Computed values

formula; symmetry; case; functional; remark; result
*NH3 + *O → *NH2 + *OH on the mixed Al/Ni-terminated NiAl(110) surface; -; -; rev-vdW-DF2; -; "N-H distance in the transition state (breaking bond) 1.39 Å; H-O distance in the transition state (forming bond) 1.14 Å; magnitude of the transition state's imaginary frequency (rigid slab) 527 cm-1; net Bader charge on the adsorbate in the transition state -1.47 e; zero-point correction to the forward barrier -0.13 eV"
gaseous Zr(CF3)Cl3; -; name: trichloro(trifluoromethyl)zirconium; ωB97M-V without VV10//ωB97X-D3(BJ); -; dipole moment 1.99 D
interstitial O in amorphous InGaZnO4; -; at a site where it rests at charge 0 as a peroxide ion, with O bonded to In at 2.22 Å, and O bonded to Ga at 1.92 Å, Ga at 2.08 Å, In at 2.39 Å; HISS; "a learned potential made the glass; not checked against measurements, and a related check on crystals missed; one site in one model; includes a lasting rearrangement of the glass"; "transition level below conduction band (0/-2) 1.63 eV; transition level above valence band (0/-2) 1.92 eV"
T-phase (P42/nmc) HfO2 (001) film with 6 layers of metal ions and vacuum on both sides; -; each surface loses 1 O per 25 Å² cell and gains 2 Cl per O lost, hkl referred to a 3.6 × 3.6 × 5.2 Å cell; r²SCAN+rVV10; "not checked against measurements; the film left that phase as it relaxed, and what it became depends on the search"; "mean cation Bader charge in cation layer 1 (counted from the face with the higher vacuum level) 2.53 e; mean cation Bader charge in cation layer 2 (counted from the face with the higher vacuum level) 2.64 e; mean cation Bader charge in cation layer 3 (counted from the face with the higher vacuum level) 2.65 e; mean cation Bader charge in cation layer 4 (counted from the face with the higher vacuum level) 2.65 e; mean cation Bader charge in cation layer 5 (counted from the face with the higher vacuum level) 2.65 e; mean cation Bader charge in cation layer 6 (counted from the face with the higher vacuum level) 2.56 e"
gas-phase reaction YCp2(NCO) → YCp2 + NCO; -; -; PBE0-D3(BJ); -; "Y-N distance to the leaving ligand in the reactant 2.186 Å; total Wiberg-Mayer bond order to the leaving ligand 0.69; relaxed force constant of the bond that breaks 198 N/m; Bader charge on the leaving ligand in the reactant -0.80 e; electronic dissociation energy to unrelaxed fragments 534 kJ/mol"
bare Co(0001); -; ordered monolayer of the carboxylic acid C3H6O2 (R-COOH → RCOO* + ½ H2, R = ethyl), 5.44 molecules per nm², 2 per cell; rev-vdW-DF2; this kind of calculation missed its lab check; monolayer thickness (from the uncoated surface's top atom to the molecules', not counting H) 4.9 Å
TiSi; Pnma; B migration by the interstitial mechanism, in the fastest direction, along [010]; PBEsol + harmonic transition-state theory on rescaled r²SCAN geometries and vibrations; "not checked against measurements; most of the impurity would be trapped at vacancies, so a measured diffusivity would be lower"; "log10 of the diffusivity in m²/s (100 °C) -31.2; log10 of the diffusivity in m²/s (400 °C) -20.2; log10 of the diffusivity in m²/s (800 °C) -15.0; activation energy of diffusion (Arrhenius slope at 400 °C) 1.84 eV; log10 of the diffusion prefactor D0 in m²/s (400 °C) -6.4"
the gas-phase dissociative ionization e⁻ + Fe(CO)(NO) → Fe(CO)⁺ + NO + 2 e⁻; -; -; ωB97M-V//ωB97X-D3(BJ); "not checked against measurements; unsure, as CCSD(T) disagrees; spin-contaminated"; thermochemical threshold energy at 0 K 8.59 eV